With r2SCAN meta-GGA, we obtain for Ti<sub>7</sub>N<sub>8</sub> in Fm-3m, #225 a magnetic moment per atom of 0.0 μ_B/atom.
With r2SCAN meta-GGA, we obtain for AgBi<sub>3</sub>O<sub>6</sub> in P2<sub>1</sub>/c, #14 a magnetic moment per atom of 0.0 μ_B/atom.
Calculations on CsSi<sub>3</sub>As<sub>3</sub> in Pmn2<sub>1</sub>, #31 with r²SCAN+rVV10 yield a magnetic moment per atom of 0.0 μ_B/atom.
With HSE06 hybrid DFT, we obtain for Sc(C<sub>2</sub>H<sub>3</sub>O<sub>3</sub>N<sub>2</sub>)(OH)F in Cc, #9 a magnetic moment per atom of 0.0 μ_B/atom.
With r2SCAN meta-GGA, we obtain for Pt<sub>2</sub>In<sub>2</sub>As in P3m1, #156 a magnetic moment per atom of 0.0 μ_B/atom.
With r²SCAN+rVV10, we obtain for AgC4N3 in Ima2 a magnetic moment per atom of 0.0 μ_B/atom.
Calculations on SrV<sub>4</sub>O<sub>9</sub> in P4/n, #85 with r²SCAN+U (remark: the magnetic order is undecided) yield a magnetic moment per atom of 0.0 μ_B/atom.
Calculations on LaNiGa<sub>2</sub> in C2/m, #12 with r2SCAN meta-GGA yield a magnetic moment per atom of 0.0 μ_B/atom.